Cd$_{6}$SSe$_{2}$Te$_{3}$ in Cm, -1.5% biaxial strain in the (001) plane; DFT (PBE); average volume per atom: 31.9 Å3/atom
SnS2 in Fd-3m; DFT (PBE); Voigt–Reuss–Hill shear modulus: 24.58 GPa; Hill-averaged Young's modulus: 60.30 GPa; elastic constant C$_{11}$: 59.04 GPa; elastic constant C$_{12}$: 25.69 GPa; elastic constant C$_{44}$: 31.87 GPa
CuPt-type In$_{0.5}$Ga$_{0.5}$As, -0.5% biaxial strain in the (0001) plane; hybrid DFT (HSE06); computed E$_{g}$^dir: 0.225 eV [measured: In0.5Ga0.5As (alloy, F-43m): band gap 0.72 eV (polycrystal, 300 K, direct, n = 5e16 to 2.5e18 cm-3, photoconductivity)]
Li$_{3}$Fe$_{3}$PtO$_{8}$ in R$\bar{3}$m; PET-OMat-S (machine-learned potential) (remark: not the ground state); elastic constant C$_{44}$: 23.63 GPa; Poisson's ratio (Hill): 0.297; polycrystalline longitudinal elastic wave velocity v$_{l}$: 5.466 km/s; transverse acoustic velocity v$_{T}$ in polycrystalline form: 2.937 km/s; Debye temperature from elastic constants: 448.3 K